r²SCAN gives Sn₃AuSr₂ in Cm, No. 8 a reflectance at 450 nm of 56 %, a reflectance at 550 nm of 54 %, a reflectance at 633 nm of 53 % and a reflectance at 650 nm of 53 %. r²SCAN gives GaFePt₂ in P4/mmm, No. 123 a reflectance at 450 nm of 55 %, a reflectance at 550 nm of 55 %, a reflectance at 633 nm of 56 % and a reflectance at 650 nm of 55 %. r²SCAN+rVV10 gives PtSrBa in P3m1, No. 156 a reflectance at 450 nm of 23 %, a reflectance at 550 nm of 38 %, a reflectance at 633 nm of 50 % and a reflectance at 650 nm of 51 %. r²SCAN+rVV10 gives AuAsSe in Cm a reflectance at 450 nm of 48 %, a reflectance at 550 nm of 48 %, a reflectance at 633 nm of 49 % and a reflectance at 650 nm of 49 %. r²SCAN predicts that V₃Ta₃Sb₂ in R32, No. 155 has a reflectance at 450 nm of 55 %, a reflectance at 550 nm of 57 %, a reflectance at 633 nm of 60 % and a reflectance at 650 nm of 60 %. r²SCAN gives Ga₄Pd₃Sr₂Si in P4̄m2, No. 115 a reflectance at 450 nm of 55 %, a reflectance at 550 nm of 67 %, a reflectance at 633 nm of 63 % and a reflectance at 650 nm of 64 %. r²SCAN predicts that SrCa2Pd6PtB2 in R-3m has a reflectance at 450 nm of 50 %, a reflectance at 550 nm of 58 %, a reflectance at 633 nm of 57 % and a reflectance at 650 nm of 58 %. r²SCAN gives Ga₂Ag₂Y in P4/nmm, No. 129 a reflectance at 450 nm of 47 %, a reflectance at 550 nm of 54 %, a reflectance at 633 nm of 61 % and a reflectance at 650 nm of 62 %. r²SCAN predicts that In₆Ag₄Sr in P6̄m2, No. 187 has a reflectance at 450 nm of 74 %, a reflectance at 550 nm of 76 %, a reflectance at 633 nm of 75 % and a reflectance at 650 nm of 75 %. r²SCAN gives Al₄Ir₃Fe in P4/mmm, No. 123 a reflectance at 450 nm of 41 %, a reflectance at 550 nm of 45 %, a reflectance at 633 nm of 46 % and a reflectance at 650 nm of 47 %. r²SCAN predicts that Ga₆Ag₅Mg in C2/m, No. 12 has a reflectance at 450 nm of 72 %, a reflectance at 550 nm of 72 %, a reflectance at 633 nm of 75 % and a reflectance at 650 nm of 76 %. r²SCAN predicts that Pd2SnGe in Pmc21 has a reflectance at 450 nm of 58 %, a reflectance at 550 nm of 59 %, a reflectance at 633 nm of 59 % and a reflectance at 650 nm of 58 %. r²SCAN predicts that Sc₈P₃Te₃S in R3̄m, No. 166 has a reflectance at 450 nm of 32 %, a reflectance at 550 nm of 33 %, a reflectance at 633 nm of 34 % and a reflectance at 650 nm of 35 %. r²SCAN gives GaZnCu₂Sc₄ in R3̄m, No. 166 a reflectance at 450 nm of 42 %, a reflectance at 550 nm of 43 %, a reflectance at 633 nm of 44 % and a reflectance at 650 nm of 44 %. r²SCAN gives AgPtCa₂ in P2₁/m, No. 11 a reflectance at 450 nm of 44 %, a reflectance at 550 nm of 56 %, a reflectance at 633 nm of 55 % and a reflectance at 650 nm of 55 %. r²SCAN predicts that GaCuNb₂ in P4/mmm, No. 123 has a reflectance at 450 nm of 54 %, a reflectance at 550 nm of 50 %, a reflectance at 633 nm of 53 % and a reflectance at 650 nm of 53 %.